| formula | system | method | remark | product-state bond length of the newly formed H–Ge bond [angstrom] | formed Ge-Ge bond length in the final state (FS) [angstrom] |
|---|---|---|---|---|---|
| otherwise clean Ge (001)-2×1 surface with +1.5% in-plane lattice strain | reaction GeH3* → GeH2* + H* (decomposition of an adsorbed fragment; the group's H moves to a surface Ge atom that is two bonds from its site, and its Ge atom bonds to a surface Ge atom that is two bonds from its site) at the two atoms of one dimer (Ge-GeH3 and Ge-H), 2.64 nm² cell | r²SCAN+rVV10 | a state with two lone dangling bonds may have a lower, spin-polarized form | 1.54 | 2.53 |